first intermediate formed when OH⁻ cleaves the Si-N bond of Si(NH2)3-NH2 (a silicon nitride model cluster) in water, 3 further explicit waters, etchant at 1 mol/L, associative path; at this point: adduct
functional: ωB97M-V/SMD//B3LYP-D4
Wiberg index of the scissile Si–N bond to the leaving group: 0.68
intrinsic atomic orbital (IAO) charge on the Si center: 1.70 e
IAO-derived partial atomic charge on the N being displaced: -1.00 e
Si-O Wiberg bond order (new bond): 0.51

the first transition state in the aqueous cleavage of the Si-N bond of Si(NH2)F2-NH2 (a cluster model of silicon nitride) by water, 3 further explicit waters, in pure water, associative path; at this point: Si-O forms
functional: ωB97M-V/SMD//B3LYP-D4
Wiberg index of the scissile Si–N bond to the leaving group: 0.82
intrinsic atomic orbital (IAO) charge on the Si center: 1.97 e
IAO-derived partial atomic charge on the N being displaced: -1.04 e
Wiberg bond index of the forming Si–O bond: 0.04

second transition state in the aqueous cleavage of the Si-N bond of Si(OH)3-N(SiH3)2 (a cluster model of silicon nitride) by H3PO4 with H3O⁺, 3 further explicit waters, etchant at 1 mol/L, its parts already together, associative path; at this point: Si-N breaks
functional: ωB97M-V/SMD//B3LYP-D4
Wiberg index of the scissile Si–N bond to the leaving group: 0.18
intrinsic atomic orbital (IAO) charge on the Si center: 1.90 e
IAO-derived partial atomic charge on the N being displaced: -1.14 e

the second intermediate in the aqueous cleavage of the Si-N bond of Si(NH2)(OH)2-NHSiH3 (a cluster model of silicon nitride) by HF2⁻, 3 further explicit waters, etchant at 1 mol/L, associative path; at this point: adduct
functional: ωB97M-V/SMD//B3LYP-D4
Wiberg index of the scissile Si–N bond to the leaving group: 0.45
intrinsic atomic orbital (IAO) charge on the Si center: 1.87 e
IAO-derived partial atomic charge on the N being displaced: -0.95 e
Si-F Wiberg bond order (new bond): 0.55